tetragonal InSb2P3S12 (I-4, tetragonal) by r2SCAN+rVV10 → magnetic moment per atom 0.00 Bohr magnetons per atom
rhombohedral NaSn2N2 (R-3m, rhombohedral) by r2SCAN+rVV10 → volumetric mass density 6.20 g/cc, cohesive energy E_c 3.63 eV/atom, electronic density of states at the Fermi level N(E_F) 0.14 per eV per atom
hexagonal ZrNbN2 (P63/mmc, hexagonal) by r2SCAN → enthalpy of formation -1.53 eV/atom
tolovkite (IrSbS) (P213, cubic) by HSE06 → minimum vertical separation between the two lowest conduction bands near the CBM (HSE06, up to 5 eV) 0.04 eV, HSE06-calculated limited DOS effective mass of electrons 2.22 mₑ
RhAlSi6 (R-3), (10-11) surface by r2SCAN → specific surface energy 1.43 J/m²
monoclinic Na3SrFe2(PO4)3 (C2/c, monoclinic) by r2SCAN+U, with HSE06's ε∞ → total (electronic + ionic) dielectric constant 8.8
zinc-blende InP (F-43m), temperature: 300, grain: 20 by r2SCAN+rVV10 → highest principal lattice thermal conductivity (LTC) at room temperature from an r2SCAN phonon BTE calculation 70.12 W/(m·K), directionally averaged lattice thermal conductivity κ_l at room temperature for a monoisotopic composition (Peierls–Boltzmann equation, r2SCAN) 70.82 W/(m·K), Γ_4ph/Γ_total of heat-carrying phonons at room temperature (r2SCAN, BTE) 34.0 %, phonon MFP at 50% of cumulative κ_L at room temperature from the Boltzmann transport equation with r2SCAN 721.8 nm, a-axis lattice thermal conductivity at room temperature (r2SCAN, phonon BTE) 70.12 W/(m·K), κ_lat,b (300 K, BTE, r2SCAN) 70.12 W/(m·K) [measured: thermal conductivity 0.7 W/(cm K) (zincblende, 300 K)]
tetragonal PbTe3 (211) surface (P4/mmm, tetragonal) by r2SCAN+rVV10 → E_vac − E_F 4.55 eV